Calculated properties

Calculations on dicobalt hexacarbonyl tert-butylacetylene adsorbed on a free monolayer of MoS2, with one top S in 16 missing (associative (non-dissociative) adsorption at 0.72 nm⁻²) with r²SCAN+rVV10 yield a shortest non-bonded adsorbate H to surface S distance of 2.84 angstrom.